Computed values

compound  case  method  remark  stable charge across the gap of GaAs [e]
O vacancy decorated with 2 H near the interface of Al<sub>2</sub>O<sub>3</sub> on an As-terminated GaAs(001) substrate  a-Al<sub>2</sub>O<sub>3</sub> region, 1.8 Å from interface 1 (top face of As-terminated GaAs(001) facing Al<sub>2</sub>O<sub>3</sub>)  DFT-HSE06  one site in one model; shallow levels aren't counted  0.00